thermal ALD of TiSi2 on Si-terminated C54 TiSi2(111) using TiF4 followed by SiH2Cl2, doses: 10 Pa for 2 s then 100 Pa for 10 s, with 5 s purges
functional: a mean-field microkinetic model on RPBE//rev-vdW-DF2 (worse than guessing on published processes)
remark: this model missed its lab check; some by-products' volatility is assumed; saturation is unsure, as dense layers rebuild the surface; no growth of TiSi2; that may be false, as this functional puts deposition too far uphill
net growth per cycle (GPC) of Si at 100 °C: 0.00 atoms/nm²
net growth per cycle (GPC) of Ti at 100 °C: 0.00 atoms/nm²
net growth per cycle (GPC) of Si at 300 °C: 0.00 atoms/nm²
net growth per cycle (GPC) of Ti at 300 °C: 0.00 atoms/nm²
net growth per cycle (GPC) of Si at 400 °C: 0.00 atoms/nm²
net growth per cycle (GPC) of Ti at 400 °C: 0.00 atoms/nm²

thermal ALD of TaSi2 on Si-terminated TaSi2(10-12) from Ta(CH3)3Cl2, then Si3H8, doses: 10 Pa for 2 s then 100 Pa for 10 s, with 5 s purges
functional: a mean-field microkinetic model on optB88-vdW//rev-vdW-DF2 (worse than guessing on published processes)
remark: this model missed its lab check; the model has no sink for the precursor's carbon, so any that stays limits growth; saturation is unsure, as dense layers rebuild the surface; no growth of TaSi2, with solid SiC favoured; that may be false, as this functional puts deposition too far uphill
net growth per cycle (GPC) of Si at 300 °C: 0.00 atoms/nm²
net growth per cycle (GPC) of Ta at 300 °C: 0.00 atoms/nm²

thermal AB-cycle ALD of WSi2 (A = WCl6, B = SiH4) on Si-terminated tetragonal WSi2(112), doses: 10 Pa for 2 s then 100 Pa for 10 s, with 5 s purges
functional: a mean-field microkinetic model on rev-vdW-DF2 (worse than guessing on published processes)
remark: this model missed its lab check; some by-products' volatility is assumed; whether it grows is reversed if a metal atom can join or leave the film with one halogen; saturation is unsure, as dense layers rebuild the surface; no growth of WSi2; that may be false, as this functional puts deposition too far uphill; the amount may depend on the film's assumed reach
net growth per cycle (GPC) of Si at 300 °C: 0.00 atoms/nm²
net growth per cycle (GPC) of W at 300 °C: 0.00 atoms/nm²